When a Ga atom (neighbours O at 1.88, 1.88, 1.89 and 1.90 Å; nearest metal Ga at 2.97 Å; 3.92 Å from the defect) at an O vacancy (charge +2; the missing O was bonded to 3 Ga; nearest metals Ga at 1.9 Å, Ga at 1.9 Å, Ga at 2.0 Å, Ga at 3.5 Å and Ga at 3.6 Å) in amorphous InGaO_x (In/Ga = 1/5) is calculated with DFT-r2SCAN (remark: such values missed their lab check; a learned potential made the glass), the quadrupole coupling C_Q of ⁷¹Ga is 19.6 MHz and the field-gradient asymmetry η is 0.74.